Calculated properties

compound; space group; functional; result
Y2CuHfO6; P21/c; r2SCAN; theoretical minimum direct band gap 1.16 eV
In2HfO5; P21/c; r2SCAN; "ρ 7.87 g/cm3; energy relative to the most stable decomposition products 49 meV atom⁻¹; cohesive energy Ec 5.70 eV atom⁻¹"